crystal & space group & system & functional & calculated smallest direct gap [eV] \\
\hline
Zn3MoO6 & R3 & -1% biaxial strain in the (0001) plane & HSE06 & 3.210 \\